Calculated properties

According to r2SCAN+rVV10, an inhibitor layer of ethanol (bound by EtOH + OH* → C2H5O* + H2O) on a-HfO2 (6.7 OH/nm²) (cell footprint 1.19 nm²) (remark: this method missed its lab check on layers' densities and losses; one patch of a glass that a learned potential made) has a saturation density of molecules, until sites are exhausted or further molecules bind over 0.7 eV more weakly than the first of 5.9 molecules per nm².
At the ωB97M-V//r2SCAN+rVV10 level, HNEt2 adsorbed on amorphous SiO2 with 4.1 OH per nm² (coverage 0.69 per nm², intact) (remark: the same calculation in r2SCAN+rVV10 missed its lab check; one small patch, and a learned potential made the glass; the surface is metastable, as it has a lower form; at best metastable, as a reacted form is lower in r2SCAN+rVV10) shows an E_ads (negative for stable adsorption) of -1.03 eV.
At the DFT-HSE06 level, Ag on Ga's site in InGaZnO4 [P2/m] (with its cations ordered, net spin 0 μB at charge 0 and 1 μB at charge -1) (remark: such barriers missed their lab check, and real ones can be far lower) shows a ΔEb for electron capture, q = 0 (classical, from potential energy curves along the configuration coordinate) of 0.06 eV, a Marcus activation energy for electron capture by the defect in charge state 0 of 0.08 eV, a classical thermal barrier for hole capture from the 1D configuration-coordinate model, starting charge state -1 of 0.15 eV and a Marcus barrier for hole capture in charge state -1 of 0.10 eV.
At the HSE06 ΔSCF on r2SCAN+rVV10 geometries level, a Cl atom (bonded to Hf; accepting an H bond from N; one of 4 alike) of intact adsorbed HfCl4 on AlN(0001) with three NH2 and one NH3 per four outermost Al atoms, one on each (coverage = 1.00/nm2) (remark: its lab check passed, but had no case like this; the slab has an unscreened polarization field; the slab's own field lowers the top's lines by roughly 0.55 eV against the substrate's) shows a BE(Cl 2p3/2) relative to E_vac of the surface prior to adsorption (single-line experimental calibration) of 201.44 eV.